Hf2Nb2CN2 in Imm2; PBEsol; electronic DOS in a window of about ±0.2 eV centered on the Fermi energy 0.389 states/eV per atom; Hill shear modulus 144.0 GPa; polycrystalline Young's modulus (Hill) 363.1 GPa; Poisson's ratio (Hill) 0.261; longitudinal acoustic velocity (polycrystalline average) 6.373 km s⁻¹; polycrystalline shear wave velocity 3.624 km s⁻¹
MgRu2Ta in Fm-3m; PBEsol; electronic DOS in a window of about ±0.2 eV centered on the Fermi energy 0.743 states/eV per atom; average electron speed at the Fermi level 4.130 10⁵ m/s; isotropically averaged Drude plasma energy 5.005 eV; orientationally averaged ρλ figure of merit 9.102 10⁻¹⁶ Ω m²
ScPtF6 in P-1; PBEsol; electronic DOS in a window of about ±0.2 eV centered on the Fermi energy 0.490 states/eV per atom; Hill shear modulus 18.62 GPa; polycrystalline Young's modulus (Hill) 40.65 GPa; Poisson's ratio (Hill) 0.092; longitudinal acoustic velocity (polycrystalline average) 2.851 km s⁻¹; polycrystalline shear wave velocity 1.912 km s⁻¹
Au2NiO2Se2Sr2 in I4/mmm; PBEsol; electronic DOS in a window of about ±0.2 eV centered on the Fermi energy 0.587 states/eV per atom; degree of spin polarisation around EF -43.14 %
AgIrZn2 in I-4m2, with the lattice vectors of MgIrZn2; r2SCAN-L; electronic DOS in a window of about ±0.2 eV centered on the Fermi energy 0.418 states/eV per atom; average electron speed at the Fermi level 6.291 10⁵ m/s
B19 MoRh in Pmma, +2.4% uniaxial strain along [010]; WC; electronic DOS in a window of about ±0.2 eV centered on the Fermi energy 0.789 states/eV per atom; average electron speed at the Fermi level 4.981 10⁵ m/s; stress along the uniaxial loading direction (positive for tension) 10.23 GPa
AuCuZr2 in Pmm2; PBEsol; electronic DOS in a window of about ±0.2 eV centered on the Fermi energy 1.030 states/eV per atom; average electron speed at the Fermi level 2.943 10⁵ m/s; isotropically averaged Drude plasma energy 4.397 eV; orientationally averaged ρλ figure of merit 9.970 10⁻¹⁶ Ω m²
AlIn3NSb3 in Amm2; HSE12s; electronic DOS in a window of about ±0.2 eV centered on the Fermi energy 0.161 states/eV per atom
IrScSi in P-62m; r2SCAN; electronic DOS in a window of about ±0.2 eV centered on the Fermi energy 0.294 states/eV per atom
Al3GeSr2 in P-6m2; PBEsol; electronic DOS in a window of about ±0.2 eV centered on the Fermi energy 0.507 states/eV per atom; isotropically averaged Drude plasma energy 3.614 eV; ħω_p,ab 4.284 eV; Drude plasma energy ħω_p along the c axis 1.569 eV; orientationally averaged ρλ figure of merit 20.59 10⁻¹⁶ Ω m²; (ρλ)_ab 14.79 10⁻¹⁶ Ω m²
NiSn3Sr in I4mm; LDA; electronic DOS in a window of about ±0.2 eV centered on the Fermi energy 0.328 states/eV per atom
AsAuCa in P-6m2; optB88-vdW; electronic DOS in a window of about ±0.2 eV centered on the Fermi energy 0.280 states/eV per atom; average electron speed at the Fermi level 4.086 10⁵ m/s; Hill shear modulus 23.09 GPa; polycrystalline Young's modulus (Hill) 61.75 GPa; elastic tensor component C11 134.3 GPa; elastic tensor component C12 89.85 GPa
TiPd in P4/nmm; r2SCAN; electronic DOS in a window of about ±0.2 eV centered on the Fermi energy 0.910 states/eV per atom
AsGaIn2N2 in P3m1, +4.5% [1-100]/[11-20] shear strain; SCAN; electronic DOS in a window of about ±0.2 eV centered on the Fermi energy 0.075 states/eV per atom
Ti2Ge in P4/nmm; LDA; electronic DOS in a window of about ±0.2 eV centered on the Fermi energy 0.843 states/eV per atom
Ag3Fe3O4 in R-3m; PBEsol (remark: not the ground state); electronic DOS in a window of about ±0.2 eV centered on the Fermi energy 0.781 states/eV per atom; degree of spin polarisation around EF -75.63 %; elastic tensor component C11 46.38 GPa; elastic tensor component C12 57.69 GPa; elastic tensor component C13 43.47 GPa; elastic tensor component C33 82.24 GPa
AuPt5 in P4/mmm; OFR2; electronic DOS in a window of about ±0.2 eV centered on the Fermi energy 1.433 states/eV per atom
ordered Sn0.875Ge0.125 in Cm, P = 4 GPa; r2SCAN; electronic DOS in a window of about ±0.2 eV centered on the Fermi energy 0.042 states/eV per atom
GeHf2 in I4/mcm, uniaxial [100] strain of +4.5%, laterally clamped; WC (remark: doubtful); electronic DOS in a window of about ±0.2 eV centered on the Fermi energy 0.376 states/eV per atom
InSbSn in P3m1, with the lattice vectors of AuSnSb; WC; electronic DOS in a window of about ±0.2 eV centered on the Fermi energy 0.402 states/eV per atom
Ag4GaInZn2 in Cmmm; LDA; electronic DOS in a window of about ±0.2 eV centered on the Fermi energy 0.295 states/eV per atom
Ta7Mo in Cmmm, -0.8% biaxial strain in the (010) plane; vdW-DF2; electronic DOS in a window of about ±0.2 eV centered on the Fermi energy 1.181 states/eV per atom
TiMo2Ru in I4/mmm; AM05; electronic DOS in a window of about ±0.2 eV centered on the Fermi energy 0.510 states/eV per atom
HfTi3N4 in Pmmm; optPBE-vdW; electronic DOS in a window of about ±0.2 eV centered on the Fermi energy 0.413 states/eV per atom